Computed values

[harmonic transition-state theory on RPBE//rev-vdW-DF2] CH3CH(CH3)OH* → CH3CH(CH2)OH* + H* on Ru(0001) with 1.9 nm⁻² of preadsorbed 1,3-cyclohexadiene, 1.59 nm² cell, chd: 1,3-cyclohexadiene (remark: any barrier to entering the layer is left out; may be too fast, as any rise to the separated fragments isn't counted): log10 of the unblocked reaction probability per gas-surface encounter at 300 °C (no blocking by the layer) = -15.6
[harmonic transition-state theory on optB88-vdW//rev-vdW-DF2] reaction Ir(EtCp)(chd)* → Ir(chd)* + (EtCp)* on Ir(211) precovered with 7.7 O per nm², 1.82 nm² cell, chd: 1,3-cyclohexadiene (remark: the same calculation in rev-vdW-DF2 missed its lab check on clean surfaces' barriers; the barrier may be too high, as the path starts above the reactants' lowest state; may be too fast, as any rise to the separated fragments isn't counted): log10 of the unblocked reaction probability per gas-surface encounter at 300 °C (no blocking by the layer) = 0.0
[harmonic transition-state theory on RPBE//rev-vdW-DF2] dissociation of adsorbed (CH3)2NNH2 to adsorbed N(CH3)2 and NH2 on the Mo(110) surface with CH2CHCHCH2 preadsorbed at a coverage of 1.8 nm⁻², lateral cell area: 1.12 nm² (remark: the layer has a lower arrangement that the search missed; any barrier to entering the layer is left out; may be too fast, as any rise to the separated fragments isn't counted): log10 of the unblocked reaction probability per gas-surface encounter at 300 °C (no blocking by the layer) = -4.7
[harmonic transition-state theory on rev-vdW-DF2] the reaction RhCl(PF3)2* → RhCl(PF3)* + PF3* on Rh(111) precovered with 23.5 B per nm², 1.57 nm² cell (remark: this method missed its lab check on clean surfaces' barriers; the layer has a lower arrangement that the search missed; the barrier may be far too high, as the path may not begin at the reactant's lowest pose; the surface itself rearranges; the search may have missed a lower arrangement of the layer; may be too fast, as any rise to the separated fragments isn't counted): common logarithm of the reaction probability per molecule striking the surface from the gas at 300 °C = 0.0